Calculated properties

Within DFT-PBEsol, AlZnTi3(010) surface (Cmcm) (10.3 Å film) is found to have a surface energy of 2.51 J/m².
Within r2SCAN+rVV10, chromium incorporated on the vanadium sublattice (Cr_V) in VCs2F6 (Fm-3m) (1 in 4) is found to have a net spin moment of the cell of 5 μB.
Neutral antisite phosphorus on the gallium sublattice (PGa) (site 3 of 5) in AlGa5PSb5 (P1) (24-atom cell) was studied in DFT-r2SCAN, where its mean outward shift of the defect site's first shell of neighbours equals 0.029 Å and its largest shift of a host atom equals 0.228 Å.
Within DFT-r2SCAN, In2Y3Sr (Pmc21) (remark: doubtful: it includes the strain energy of another functional's geometry) is found to have a formation energy of -0.44 eV per atom.
Within DFT-PBEsol, aluminum incorporated on the ruthenium sublattice (AlRu) in Ru2Ag3LiO6 (C2/m) (1 in 6) is found to have a spin polarisation near the Fermi level of -27.37 %.
Within DFT-PBEsol, magnesium incorporated on the indium sublattice (MgIn) in Ga2InSb3 (C2) (1 in 6) is found to have a substitution energy of -0.44 eV.
A (100)-oriented film of AgBS2 (about 13 Å thick (on the ordered crystal's own axes), with Se for the outermost S) was studied in DFT-HSE06, where its calculated smallest direct gap equals 2.316 eV.
Within PET-OMAD-S (machine-learned potential), AlRh2Mg(110) surface (P4/mmm) (4.2 Å film) is found to have a surface energy of 1.95 J/m².
Within DFT-PBEsol, lead incorporated on the scandium sublattice (PbSc) in ScTe (scandium monotelluride) (P63/mmc) (1 in 16) is found to have a density of states within about 0.4 eV of the Fermi level of 0.610 states/eV per atom.
An ultrathin sheet of TiZrHf3Se9Cl (far pair) was studied in DFT-r2SCAN (remark: doubtful: it includes the strain energy of another functional's geometry), where its interaction energy of the pair (negative for attraction) equals 0.152 eV.
ZnCd2MgTeS3 (Cm) was studied in DFT-HSE06, where its density equals 4.372 g/cm³, its mean distance to the nearest neighbour equals 2.472 Å, its lattice constant a equals 8.374 Å, its lattice constant b equals 8.284 Å, its lattice constant c equals 5.895 Å and its β of the conventional cell equals 90.40 °.
Within DFT-PBEsol, Pd6Ca2Sb(001) surface (C2/m) (12.1 Å film) is found to have a calculated band gap of 0.00 eV.
CdLiKO2 (C2/m) was studied in DFT-HSE06, where its shear modulus (Hill average) equals 21.90 GPa, its Young's modulus (Hill average) equals 57.90 GPa, its Poisson's ratio (Hill average) equals 0.322, its longitudinal speed of sound in a polycrystal equals 4.502 km/s, its transverse speed of sound in a polycrystal equals 2.307 km/s and its elastic Debye temperature equals 309.4 K.
Ruthenium incorporated on the silicon sublattice (RuSi) in 1T-silicon ditelluride (P-3m1) (1 in 9) was studied in r2SCAN+rVV10, where its lattice constant a equals 3.794 Å, its lattice constant c equals 6.702 Å, its mean distance from the doped site to its 6 nearest neighbours equals 2.640 Å and its change in volume per atom equals -0.803 %.
Within r2SCAN+rVV10, SnZn5Sc6(010) surface (Cmmm) (21.3 Å film) is found to have a density of states within about 0.2 eV of the Fermi level of 0.892 states/eV per atom.
Within SOGGA11, AgPd3Ca2 (P63/mmc) is found to have a density of states within about 0.4 eV of the Fermi level of 0.413 states/eV per atom.